Computed values

At the PET-OMAD-S+D3(BJ) (machine-learned potential) level, Bi2SbSe3 (P3m1, trigonal) ((0001) biaxial strain, ε = -1%) shows an E_strained − E_unstrained of 0.749 meV per atom and a half-trace of the in-plane stress tensor (compression negative) of -0.453 GPa.

At the SevenNet-l3i5 (machine-learned potential) level, a two-dimensional crystal of HfZrSiGeTe8 (uniaxial strain ε_xx = +1%, x ∥ shortest lattice vector) shows an E_strained − E_unstrained of 0.417 meV per atom and an in-plane uniaxial stress (+ tensile, − compressive) of 0.361 N/m.

According to PET-OMat-S (machine-learned potential), Ta2NbN3 (Imm2, orthorhombic) (uniaxial [001] strain of +2.4%) has an E_strained − E_unstrained of 10.88 meV per atom and a uniaxial tensile stress (negative in compression) of 12.79 GPa.

According to PBE+D3, rutile SnO2 (P42/mnm) (+1% biaxial strain in the (001) plane) has an E_strained − E_unstrained of 1.964 meV per atom and a half-trace of the in-plane stress tensor (compression negative) of 2.457 GPa.

At the PET-MAD-S 1.6+D3(BJ) (machine-learned potential) level, HfSi5N8 (Pm, monoclinic) (under biaxial strain of +3.6% in the (001) plane, other dimensions fixed) shows an E_strained − E_unstrained of 41.21 meV per atom and a half-trace of the in-plane stress tensor (compression negative) of 15.35 GPa.

According to PBE, CdHgAsI (R3m, rhombohedral) ((11-20) biaxial strain, ε = +1.5%) has an E_strained − E_unstrained of 1.183 meV per atom and a half-trace of the in-plane stress tensor (compression negative) of 0.417 GPa.

According to PET-OMat-S (machine-learned potential), GeSn2N4 (P21/m, monoclinic) (uniaxial [001] strain of -1.5%) has an E_strained − E_unstrained of 1.311 meV per atom and a uniaxial tensile stress (negative in compression) of -1.756 GPa.

According to PBE, In3GaTe2Se2 (F222, orthorhombic) ((010) biaxial strain, ε = -1.5%) has an E_strained − E_unstrained of 2.348 meV per atom and a half-trace of the in-plane stress tensor (compression negative) of -0.823 GPa.

According to rigid-ion Morse (force field), gamma-Ca2SiO4 ((100) biaxial strain, ε = -2%) has an E_strained − E_unstrained of 5.739 meV per atom and a half-trace of the in-plane stress tensor (compression negative) of -3.343 GPa.

At the LDA level, Pb3ZrTi2O9 (Pmm2, orthorhombic) (under biaxial strain of +3% in the (100) plane, other dimensions fixed) shows an E_strained − E_unstrained of 17.02 meV per atom and a half-trace of the in-plane stress tensor (compression negative) of 6.821 GPa.

At the PET-OMAD-S (machine-learned potential) level, Hf4Sn2SiGeO16 (P-4m2) (-3% uniaxial strain along [100], other dimensions held) (remark: doubtful: the cells may differ in a second way, such as a distortion that only some of them made, so their differences needn't come from the stated change) shows an E_strained − E_unstrained of 10.84 meV per atom and a uniaxial tensile stress (negative in compression) of -10.71 GPa.

At the MACE-MPA-0 (machine-learned potential) level, TiNb2TaC4 (P2/m, monoclinic) (uniaxial [100] strain of +3%) shows an E_strained − E_unstrained of 14.00 meV per atom and a uniaxial tensile stress (negative in compression) of 13.42 GPa.

According to PBE, Cu3Ge (P-6m2, hexagonal) ((0001) biaxial strain, ε = -1.5%) (remark: doubtful) has an E_strained − E_unstrained of 3.811 meV per atom.

At the r²SCAN level, BaPbTi2O6 (Pmm2, orthorhombic) ((100) biaxial strain, ε = +1.5%) (remark: doubtful: it relaxed to a cell whose proportions differ from the given one's by over 8%) shows an E_strained − E_unstrained of 2.909 meV per atom and a half-trace of the in-plane stress tensor (compression negative) of 2.522 GPa.

At the vdW-DF-C09 level, 4H-SiC (P63mc, hexagonal) ((0001) biaxial strain, ε = +2.25%) shows an E_strained − E_unstrained of 18.72 meV per atom and a half-trace of the in-plane stress tensor (compression negative) of 12.01 GPa.

At the rigid-ion Morse (force field) level, SrCaTi2O6 (Cmmm, orthorhombic) ((001) biaxial strain, ε = -2%) shows an E_strained − E_unstrained of 7.990 meV per atom and a half-trace of the in-plane stress tensor (compression negative) of -5.567 GPa.